Simulation summary

bare Cu(111) slab, inhibitor layer of HCOOH (bound by HCOOH → CHO2* + ½ H2), 1.48 nm² cell | r2SCAN+rVV10 (remark: this method missed its lab check on layers' densities and losses) | coverage-dependent reaction energy per added molecule (4.7 to 5.4 molecules per nm²): -0.86 eV | coverage-dependent reaction energy per added molecule (5.4 to 6.1 molecules per nm²): -0.83 eV | coverage-dependent reaction energy per added molecule (6.1 to 6.7 molecules per nm²): -0.60 eV | coverage-dependent reaction energy per added molecule (6.7 to 7.4 molecules per nm²): -0.13 eV
bare rutile TiO2(110), ordered monolayer of the thiol C4H10S (R-SH → RS* + H*, R = butyl, H* on a surface anion) | r2SCAN+rVV10 on rev-vdW-DF2 geometries (remark: not checked against measurements; sensitive to the slab's thickness; a small difference, which magnifies errors; at one density or more, not every molecule is bonded to the surface; at one density or more, protons moved, so the layer isn't quite the equation's product) | reaction energy ΔEr per molecule inserted into the monolayer (from 3.49 to 5.23 molecules/nm², negative if downhill): -0.2 eV
bare m-WO3(001) surface, ordered monolayer of the thiol C12H23F3S (R-SH → RS* + H*, R = 12,12,12-trifluorododecyl, H* on a surface anion) | r2SCAN+rVV10 on rev-vdW-DF2 geometries (remark: not checked against measurements; a small difference, which magnifies errors; at one density or more, protons moved, so the layer isn't quite the equation's product) | reaction energy ΔEr per molecule inserted into the monolayer (from 1.84 to 3.69 molecules/nm², negative if downhill): -1.9 eV
a-Al2O3 with an OH site density of 7.2 sites/nm², inhibitor layer of pinacolborane (bound by HBpin + H* → BC6H12O2* + H2), 1.11 nm² cell | rev-vdW-DF2//r2SCAN+rVV10 (remark: r2SCAN+rVV10 missed its lab check on layers' densities and losses; one patch of a glass that a learned potential made; the slab has a lower form) | coverage-dependent reaction energy per added molecule (0 to 0.9 molecules per nm²): -1.62 eV | coverage-dependent reaction energy per added molecule (0.9 to 1.8 molecules per nm²): -1.69 eV | coverage-dependent reaction energy per added molecule (1.8 to 2.7 molecules per nm²): -1.38 eV | coverage-dependent reaction energy per added molecule (2.7 to 3.6 molecules per nm²): -0.49 eV
methylated a-SiO2 slab modeling SiOCH, bearing 2.8 Si-CH3 groups and 1.4 OH groups per nm², inhibitor layer of (dimethylamino)dimethyl(octyl)silane (bound by SiMe2(nOct)(NMe2) + H* → SiC10H23* + C2H7N), 1.45 nm² cell | optB88-vdW//r2SCAN+rVV10 (remark: r2SCAN+rVV10 missed its lab check on layers' densities and losses; one more molecule would fit; one patch of a glass that a learned potential made; the slab may have a lower form) | coverage-dependent reaction energy per added molecule (0 to 0.7 molecules per nm²): -1.56 eV | coverage-dependent reaction energy per added molecule (0.7 to 1.4 molecules per nm²): -0.52 eV
bare W(110) slab, inhibitor layer of methanethiol (bound by MeSH → CH3S* + ½ H2), 1.48 nm² cell | rev-vdW-DF2//r2SCAN+rVV10 (remark: r2SCAN+rVV10 missed its lab check on layers' densities and losses; its electronic state is in doubt) | coverage-dependent reaction energy per added molecule (4.7 to 6.1 molecules per nm²): -1.88 eV | coverage-dependent reaction energy per added molecule (6.1 to 6.7 molecules per nm²): -1.06 eV | coverage-dependent reaction energy per added molecule (6.7 to 7.4 molecules per nm²): -1.27 eV | coverage-dependent reaction energy per added molecule (7.4 to 8.1 molecules per nm²): -0.61 eV | coverage-dependent reaction energy per added molecule (8.1 to 8.8 molecules per nm²): 0.08 eV
Cu2O(100) with 5.6 bridging OH per nm² (a model of copper's native oxide), inhibitor layer of acetic acid (bound by AcOH + OH* → C2H3O2* + H2O), 1.43 nm² cell | HSE06-D3(BJ)//r2SCAN+rVV10 (remark: r2SCAN+rVV10 missed its lab check on layers' densities and losses) | coverage-dependent reaction energy per added molecule (4.2 to 4.9 molecules per nm²): -0.21 eV | coverage-dependent reaction energy per added molecule (4.9 to 5.6 molecules per nm²): -0.07 eV
bare Mo(110), inhibitor layer of benzaldehyde (bound by benzaldehyde → C7H5O* + ½ H2), 1.54 nm² cell | optB88-vdW//r2SCAN+rVV10 (remark: r2SCAN+rVV10 missed its lab check on layers' densities and losses) | coverage-dependent reaction energy per added molecule (0 to 0.7 molecules per nm²): -3.48 eV | coverage-dependent reaction energy per added molecule (0.7 to 1.3 molecules per nm²): -3.33 eV | coverage-dependent reaction energy per added molecule (1.3 to 2 molecules per nm²): -3.15 eV | coverage-dependent reaction energy per added molecule (2 to 2.6 molecules per nm²): -1.78 eV
a-HfO2 with an OH site density of 6.7 sites/nm², inhibitor layer of acetylacetone (enol) (bound by Hacac + OH* → C5H7O2* + H2O), 1.19 nm² cell | ωB97M-V//r2SCAN+rVV10 (remark: r2SCAN+rVV10 missed its lab check on layers' densities and losses; one patch of a glass that a learned potential made) | coverage-dependent reaction energy per added molecule (0 to 0.8 molecules per nm²): -0.79 eV | coverage-dependent reaction energy per added molecule (0.8 to 1.7 molecules per nm²): -0.77 eV | coverage-dependent reaction energy per added molecule (1.7 to 2.5 molecules per nm²): -0.81 eV | coverage-dependent reaction energy per added molecule (2.5 to 3.3 molecules per nm²): -0.55 eV | coverage-dependent reaction energy per added molecule (3.3 to 4.2 molecules per nm²): 0.38 eV
amorphous Si3N4 with 4.3 NH2 and 4.3 NH per nm², inhibitor layer of chlorotrimethylsilane (bound by SiMe3Cl + H* → SiC3H9* + HCl), 1.16 nm² cell | optB88-vdW//r2SCAN+rVV10 (remark: r2SCAN+rVV10 missed its lab check on layers' densities and losses; one patch of a glass that a learned potential made; the full layer is unfavourable at 200 °C and 100 Pa; the slab has a lower form; this layer may not form) | coverage-dependent reaction energy per added molecule (1.7 to 2.6 molecules per nm²): 0.43 eV | coverage-dependent reaction energy per added molecule (2.6 to 3.4 molecules per nm²): 0.93 eV
bare TiN(100), inhibitor layer of hexanethiol (bound by HexSH → C6H13S* + ½ H2), 1.78 nm² cell | RPBE//r2SCAN+rVV10 (remark: r2SCAN+rVV10 missed its lab check on layers' densities and losses) | coverage-dependent reaction energy per added molecule (3.9 to 4.5 molecules per nm²): 0.60 eV | coverage-dependent reaction energy per added molecule (4.5 to 5 molecules per nm²): 0.06 eV | coverage-dependent reaction energy per added molecule (5 to 5.6 molecules per nm²): 1.52 eV
m-ZrO2(-111) hydroxylated with 4.5 bridging OH nm⁻², inhibitor layer of aniline (bound by aniline + OH* → C6H6N* + H2O), 1.33 nm² cell | optB88-vdW//r2SCAN+rVV10 (remark: r2SCAN+rVV10 missed its lab check on layers' densities and losses) | coverage-dependent reaction energy per added molecule (0 to 0.8 molecules per nm²): 0.01 eV | coverage-dependent reaction energy per added molecule (0.8 to 1.5 molecules per nm²): -0.10 eV | coverage-dependent reaction energy per added molecule (1.5 to 2.3 molecules per nm²): -0.11 eV | coverage-dependent reaction energy per added molecule (2.3 to 3 molecules per nm²): 0.48 eV
OH-terminated a-MoO3 (4.1 OH/nm²) as a model for molybdenum native oxide, inhibitor layer of (dimethylamino)trimethylsilane (bound by SiMe3(NMe2) + H* → SiC3H9* + C2H7N), 1.46 nm² cell | r2SCAN+rVV10 (remark: this method missed its lab check on layers' densities and losses; one patch of a glass that a learned potential made) | coverage-dependent reaction energy per added molecule (0 to 0.7 molecules per nm²): -1.19 eV | coverage-dependent reaction energy per added molecule (0.7 to 1.4 molecules per nm²): -0.94 eV | coverage-dependent reaction energy per added molecule (1.4 to 2 molecules per nm²): -0.84 eV | coverage-dependent reaction energy per added molecule (2 to 2.7 molecules per nm²): -0.67 eV | coverage-dependent reaction energy per added molecule (2.7 to 3.4 molecules per nm²): -0.40 eV
bare Ru(0001) slab, inhibitor layer of ethanol (bound by EtOH → C2H5O* + ½ H2), 1.57 nm² cell | RPBE//r2SCAN+rVV10 (remark: r2SCAN+rVV10 missed its lab check on layers' densities and losses) | coverage-dependent reaction energy per added molecule (0 to 0.6 molecules per nm²): -0.15 eV | coverage-dependent reaction energy per added molecule (0.6 to 1.3 molecules per nm²): -0.03 eV | coverage-dependent reaction energy per added molecule (1.3 to 1.9 molecules per nm²): 0.01 eV | coverage-dependent reaction energy per added molecule (1.9 to 2.5 molecules per nm²): 0.14 eV | coverage-dependent reaction energy per added molecule (2.5 to 3.8 molecules per nm²): 0.23 eV | coverage-dependent reaction energy per added molecule (3.8 to 4.4 molecules per nm²): 0.21 eV
disordered RuO2 layer on Ru(0001), with 3.8 OH per nm² (a model of ruthenium's native oxide), inhibitor layer of acetylacetone (enol) (bound by Hacac + OH* → C5H7O2* + H2O), 1.57 nm² cell | optB88-vdW//r2SCAN+rVV10 (remark: r2SCAN+rVV10 missed its lab check on layers' densities and losses; its electronic state is in doubt; one patch of a glass that a learned potential made; sensitive to the site) | coverage-dependent reaction energy per added molecule (0 to 0.6 molecules per nm²): -0.96 eV | coverage-dependent reaction energy per added molecule (0.6 to 1.3 molecules per nm²): -0.50 eV | coverage-dependent reaction energy per added molecule (1.3 to 1.9 molecules per nm²): -0.70 eV | coverage-dependent reaction energy per added molecule (1.9 to 2.5 molecules per nm²): -0.09 eV | coverage-dependent reaction energy per added molecule (2.5 to 3.2 molecules per nm²): 0.49 eV
unmodified nickel (111), ordered monolayer of the thiol C2H6S (R-SH → RS* + ½ H2, R = ethyl) | BEEF-vdW on rev-vdW-DF2 geometries (remark: not checked against measurements; a small difference, which magnifies errors) | reaction energy ΔEr per molecule inserted into the monolayer (from 3.85 to 4.81 molecules/nm², negative if downhill): -1.1 eV | reaction energy ΔEr per molecule inserted into the monolayer (from 4.81 to 5.50 molecules/nm², negative if downhill): -1.7 eV
wurtzite-structure (B4) CoO(0001) with 5.7 bridging OH per nm², standing in for the native oxide of cobalt, inhibitor layer of acetic acid (bound by AcOH + OH* → C2H3O2* + H2O), 1.40 nm² cell | optB88-vdW//r2SCAN+rVV10 (remark: r2SCAN+rVV10 missed its lab check on layers' densities and losses; this method nearly closes the oxide's gap) | coverage-dependent reaction energy per added molecule (0 to 0.7 molecules per nm²): -0.92 eV | coverage-dependent reaction energy per added molecule (0.7 to 1.4 molecules per nm²): -0.97 eV | coverage-dependent reaction energy per added molecule (1.4 to 2.1 molecules per nm²): -0.94 eV | coverage-dependent reaction energy per added molecule (2.1 to 2.8 molecules per nm²): -1.09 eV | coverage-dependent reaction energy per added molecule (2.8 to 3.6 molecules per nm²): -1.01 eV | coverage-dependent reaction energy per added molecule (3.6 to 4.3 molecules per nm²): -1.06 eV